Crystal, System, Theory, Remark, ¹⁷O quadrupolar coupling constant C_Q [MHz]
amorphous In-Ga-Zn oxide (In:Ga:Zn = 2:2:1), "O atom (bonded to 1 In and 3 Ga; 3.74 Å from the defect) at interstitial H (charge +1; as a hydroxyl; nearest metals Ga at 2.3 Å, Ga at 2.5 Å, Ga at 2.5 Å, In at 2.6 Å and Zn at 3.0 Å)", HSE06 on r²SCAN geometries, such values missed their lab check; a learned potential made the glass, 2.95